First-principles data

With PBE, we obtain for Sc4SiTe2 (No. 140) a maximum atomic magnetic moment μ_max of 0.25 Bohr magnetons, a magnetic polarization J of 0.13 T, an abs(P(E_F)) of 26 % and an energy gain of the FM state over the most stable alternative spin configuration of 5 meV per magnetic atom. With r²SCAN, we obtain for CoRh (No. 187) a maximum atomic magnetic moment μ_max of 2.18 Bohr magnetons, a magnetic polarization J of 1.27 T, an abs(P(E_F)) of 50 % and an energy gain of the FM state over the most stable alternative spin configuration of 63 meV per magnetic atom. Calculations on Fe4Hf2IrMn (No. 227) with r²SCAN yield a maximum atomic magnetic moment μ_max of 3.53 Bohr magnetons, a magnetic polarization J of 1.19 T, an abs(P(E_F)) of 52 % and an energy gain of the FM state over the most stable alternative spin configuration of 83 meV per magnetic atom. Calculations on CoH2La2 (No. 139) with PBE yield a maximum atomic magnetic moment μ_max of 0.90 Bohr magnetons, a magnetic polarization J of 0.00 T, an abs(P(E_F)) of 0.0 % and an energy gain of the FM state over the most stable alternative spin configuration of -4 meV per magnetic atom. Calculations on CaMnO2 (Pmmn) with r²SCAN+U yield a maximum atomic magnetic moment μ_max of 4.25 Bohr magnetons, a magnetic polarization J of 0.00 T and an energy gain of the FM state over the most stable alternative spin configuration of -22 meV per magnetic atom. Calculations on FeLi2O3 (No. 43) with r²SCAN+U yield a maximum atomic magnetic moment μ_max of 3.94 Bohr magnetons, a magnetic polarization J of 0.00 T and an energy gain of the FM state over the most stable alternative spin configuration of -9 meV per magnetic atom. With r²SCAN+rVV10, we obtain for CrGe3Te2 (R-3m) (remark: the magnetic order is undecided) a maximum atomic magnetic moment μ_max of 3.15 Bohr magnetons, a magnetic polarization J of 0.23 T, an abs(P(E_F)) of 54 % and an energy gain of the FM state over the most stable alternative spin configuration of 0.3 meV per magnetic atom. Calculations on MnNiO2 (No. 166) with PBE yield a maximum atomic magnetic moment μ_max of 3.86 Bohr magnetons and a magnetic polarization J of 0.00 T.